| Formula | Space group | Case | Functional | Remark | Kink energy [meV] | Average distance between independent, thermally generated kinks as estimated at 25 °C [nm] | Average distance between independent, thermally generated kinks as estimated at 200 °C [nm] | Average distance between independent, thermally generated kinks as estimated at 400 °C [nm] |
|---|---|---|---|---|---|---|---|---|
| Ni | Fm-3m | kink in the A step (close-packed, with a square microfacet) on the (111) surface, unreconstructed, from the vicinal (659) surface with kinks 8.6 Å apart and terraces 8.1 Å wide | RPBE on rescaled PBEsol geometries | the same calculation in r2SCAN+rVV10 missed its lab check | 149 | 41 | 5.0 | 1.9 |